Calculated properties

orthorhombic VRh₆Zn₅ (Cmmm, no. 65) / DFT-r2SCAN / net spin moment 0.00 μB per atom
monoclinic KTlSnSe₂ (C2/m, no. 12) / r2SCAN+rVV10 / cell volume per atom 32.7 Å3/atom
CrFeNi (I4mm) / DFT-r2SCAN / principal EFG component V_zz at the Ni site -7.02 ×10²¹ V/m² / EFG asymmetry parameter η at the Ni site 0.00 / absolute value of eQV_zz/h at the nickel nucleus 27.5 MHz / max. NQR freq. (Ni) 13.7 MHz
monoclinic AgVF₅ (C2/c, no. 15) / r2SCAN+U / m*_DOS (electrons) 20 mₑ / N_c at 300 K 2.2e+21 cm⁻³ / CB1–CB2 separation within the CBM spin channel 0.24 eV / hole effective mass m_p* 5.4 mₑ / hole density-of-states effective mass 10 mₑ / valence band effective density of states N_v at 300 K 8.5e+20 cm⁻³
monoclinic BaSr₃Ag₂ (C2/m, no. 12) / DFT-r2SCAN / calculated band gap E_g 0.00 eV
monoclinic Sr₅CaSe₆ (C2/m, no. 12) / r2SCAN+rVV10 / energy separation between the two highest valence bands 0.00 eV
trigonal RbCdAsF₆ (P312, no. 149) / DFT-HSE06 / calculated band gap E_g 5.62 eV
YAu6Si2 (P4/mmm) / DFT-r2SCAN / free-carrier plasma frequency 5.18 eV / root-mean-square Fermi velocity 7.72 ×10⁵ m/s / resistivity–mean free path product (ρλ) 14.7 ×10⁻¹⁶ Ω m² / lowest plasma frequency ω_p 5.00 eV / Drude plasma energy (maximum over directions) 5.27 eV / resistivity–mean free path product along the best axis 14.5 ×10⁻¹⁶ Ω m²
orthorhombic BaSrMnTe₃ (Pnma, no. 62) / r2SCAN+rVV10 / mean Bader effective charge Q_B of Ba 1.41 e / mean Bader effective charge Q_B of Sr 1.50 e / mean Bader effective charge Q_B of Mn 0.90 e / mean Bader effective charge Q_B of Te -1.27 e
cubic CaTiO₃ (Pm3̄m, no. 221) / r2SCAN + spin-orbit coupling / VB split-off energy 0.019 eV / spin splitting of the valence band 0.00 meV / coefficient α of the SOC-induced valence-band spin splitting 0.00 eV Å / spin-orbit split-off energy of the conduction band 0.028 eV / conduction-band spin splitting Δ_c 0.00 meV
cubic VFeRhZn (F4̄3m, no. 216) / DFT-r2SCAN / Fe–Zn nearest-neighbor distance 2.55 Å / V–Fe nearest-neighbor distance 2.55 Å / V–Rh nearest-neighbor distance 2.55 Å
Fr2CuAsS4 (P-1) / r2SCAN+rVV10 / mean Bader effective charge Q_B of Fr 0.82 e / mean Bader effective charge Q_B of Cu 0.53 e / mean Bader effective charge Q_B of As 1.16 e / mean Bader effective charge Q_B of S -0.83 e